DFT results

[r²SCAN] AlNi in Pm-3m, vacancy-mediated migration of titanium, on the Ni sublattice, in a pair with one Ni vacancy: net atomic charge of Ti from Bader analysis, lowest-energy state = 0.84 e, magnetic moment of the titanium atom in the minimum-energy configuration = 0.96 μ_B, ΔV_rel (ground state) = 6.5 Å³, shortest Ti–Al interatomic distance in the most stable configuration = 2.59 Å, shortest Ti–Ni interatomic distance in the most stable configuration = 2.82 Å
[r²SCAN on r²SCAN+rVV10 geometries] clean (101)-oriented anatase-type TiO2 surface, surface Ti atom (bonded to 5 O; 0.9 Å below the surface's top heavy atom; one of 6 alike): ground-state partial charge on Ti from Bader analysis = 2.26 e, q_Bader(Ti) with the core hole (hole charge included) = 2.06 e
[r²SCAN on r²SCAN+rVV10 geometries] clean (001)-oriented C54 TiSi2 surface, surface Ti atom (bonded to 8 Si, and to N of the adsorbate; level with the adsorbate-free surface's top heavy atom) beside intact adsorbed N2H4, 0.64 nm⁻² coverage (remark: the thin slab distorts; the surface is metastable, as it has a lower form): ground-state partial charge on Ti from Bader analysis = 1.33 e, q_Bader(Ti) with the core hole (hole charge included) = 0.93 e
[r²SCAN on r²SCAN+rVV10 geometries] clean TiN(100) slab, surface Ti atom (bonded to 5 N, and to C of the adsorbate; level with the adsorbate-free surface's top heavy atom) beside intact adsorbed acetone, 0.86 nm⁻² coverage: ground-state partial charge on Ti from Bader analysis = 1.88 e, q_Bader(Ti) with the core hole (hole charge included) = 1.51 e
[r²SCAN on r²SCAN+rVV10 geometries] Ru(0001), with a quarter layer of O in hcp hollows (2×2), Ti atom (in ITi; bonded to I, and to 2 O and 2 Ru of the surface) of reacted TiI4 (split into ITi (on O and Ru) and 3 × I (on Ru)), coverage 0.99 per nm² (remark: other products may be lower): ground-state partial charge on Ti from Bader analysis = 1.83 e, q_Bader(Ti) with the core hole (hole charge included) = 1.48 e, gain in QTAIM electron population of the adsorbate due to the core hole (exaggerates the charge transfer) = 1.26
[r²SCAN] stack of HfO2 (monoclinic, (010) orientation) between TiN(001) electrodes with its oxygen content raised by 3.7 atoms/nm², Ti atom (bonded to 5 N at 2.00 to 2.12 Å and 1 O at 2.18 Å; bonded to the added O; 2.1 Å into the electrode from the electrode's outer plane) at O on N's site (4.2 Å into the electrode from the electrode's outer plane) in a stack (remark: one small model of the interface): Bader partial charge q of titanium (ground state) = 1.88 e
[r²SCAN+rVV10] single Ti atom on freestanding 1H-MoSe2 monolayer with one Se vacancy in the top Se layer, at the site where it settles coming from above: Q_B(Ti) = 1.13 e, Hirshfeld moment on Ti = 0.00 μ_B, total spin magnetic moment = 0 μ_B, shortest Ti-Mo distance = 2.59 Å
[r²SCAN] TaSi2 in P6222, substitutional Ti on the Ta site at a stacking fault on the (0001) plane, R = 1/6[2-1-10]: net atomic charge of Ti from Bader analysis, site nearest the fault plane = 1.27 e, d_min(Ti–X) at the site nearest the fault plane, X = any neighboring atom = 2.61 Å, QTAIM charge of Ti at a site remote from the fault = 1.27 e, Ti nearest-neighbour distance far from the fault plane = 2.575 Å, relaxation volume far from the fault = -1.2 Å³
[r²SCAN on r²SCAN+rVV10 geometries] OH-terminated amorphous SiO2 (4.1 OH nm⁻²), Ti atom (bonded to 4 O, and to O of the surface) of intact adsorbed Ti(OMe)4, 0.69 nm⁻² coverage (remark: one small patch, and a learned potential made the glass; the surface is metastable, as it has a lower form): ground-state partial charge on Ti from Bader analysis = 2.26 e, q_Bader(Ti) with the core hole (hole charge included) = 2.05 e, gain in QTAIM electron population of the adsorbate due to the core hole (exaggerates the charge transfer) = 0.21
[r²SCAN] Ti3AlC(001)/m-HfO2(001)/Ti3AlC(001) MIM structure, Ti atom (bonded to 2 O at 2.11 to 2.48 Å and 3 Al at 2.75 to 3.00 Å; bonded to the added O; in the electrode's outer plane) at O on C's site (2.1 Å into the electrode from the electrode's outer plane) in a stack (remark: one small model of the interface; the stack's own moments are left out): Bader partial charge q of titanium (ground state) = 0.92 e
[r²SCAN] Ti on Ru's site in amorphous Ru37Ta37N26, mean over sites (remark: a learned potential made the glass): Q_B(Ti) = 1.39 e, V_Bader(Ti) = 9.7 Å³, magnetic moment of the titanium atom, m(Ti) = 0.0 μ_B, nearest-neighbor distance of Ti = 2.21 Å
[r²SCAN] Al in Fm-3m, (111) cleavage with Ti replacing Al atoms at the fracture plane, 3.63 Ti atoms/nm² (1 per 4 primitive surface cells), charge-neutral supercell, cleaved between atomic layers 2.30 Å apart, Ti on the relaxed cleavage surface: net Bader charge of titanium = 0.90 e, minimum Ti-Al distance = 2.727 Å, Ti height above the topmost host atom = -0.25 Å